DFT results

Q: What does DFT-LDA give for the (001) facet of LiCaAs (#129) (t$_{film}$ = 13.7 Å)?
A: The EA is 1.98 eV.

Q: What does DFT-LDA give for a 2D slab of SnI$_{2}$ (#12) (1L nanosheet)?
A: The EA is 4.14 eV.